Simulation summary

zinc-blende SiGe (No. 216), (1 1 0) surface, 3.9 Å film, hydrogen-capped | DFT-PBEsol | E_surf with the bulk solid and H2 molecules as reference states 0.228 J m⁻²
HfZrMo4 (F-43m), V substituting for Zr, 1 in 4 | DFT-PBEsol | energy of substitution 1.6 eV